First-principles data

DFT-r2SCAN run on LaScPd2Ge2 (P-3m1), (0001) surface finished: surface energy = 1.38 J/m²
r2SCAN+rVV10 run on Cu2 Ge1 Hg1 S1 Te3(100) slab (Cm) finished: surface energy = 0.48 J/m²
r2SCAN+rVV10 run on Ba2CuScO4 (barium copper scandium oxide) (P4/mmm), (101) surface plane (remark: may be polar) finished: surface energy = 1.12 J/m²
r2SCAN+rVV10 run on Ge3 N1 Y5(10-11) slab (P6_3/mcm) finished: surface energy = 1.50 J/m²
DFT-r2SCAN run on intermetallic Zr2Ga3(011) slab (Fdd2) finished: surface energy = 1.84 J/m²
DFT-r2SCAN run on Zr2Mn3Ir (R-3m), (01-12) surface finished: surface energy = 2.14 J/m²
DFT-r2SCAN run on Co5Si (cobalt silicide) (Pmmn), (102) surface plane finished: surface energy = 2.00 J/m²
DFT-r2SCAN run on Zr2TcRu (Fm-3m), (331) surface finished: surface energy = 2.61 J/m²
DFT-r2SCAN run on intermetallic WIr2(013) slab (Immm) finished: surface energy = 2.63 J/m²
DFT-r2SCAN run on CuBe2InS4 (copper beryllium indium sulfide) (I-42m), (101) surface plane finished: surface energy = 0.58 J/m²
r2SCAN+rVV10 run on Ba6ZrS8 (barium zirconium sulfide) (Fm-3m), (100) surface plane finished: surface energy = 0.45 J/m²
DFT-r2SCAN run on intermetallic Zr2FeGa8(100) slab (P4/mmm) finished: surface energy = 1.14 J/m²